Computed values

Compound; Case; Theory; Remark; Cu 2p3/2 BE (vs. E_F, one-point calibration to experiment) [eV]; Cu 2p3/2 chemical shift referenced to the substrate's own Cu 2p3/2 line [eV]
adsorbate-free Cu(111); "surface Cu atom (bonded to 9 Cu, and to C of the adsorbate; 0.2 Å above the adsorbate-free surface's top heavy atom; one of 2 alike) beside intact adsorbed RuCpEt(CO)2, θ = 1.14 nm⁻²"; PBEsol ΔSCF on r2SCAN+rVV10 geometries; its lab check passed, but had no case like this; 933.24; 0.42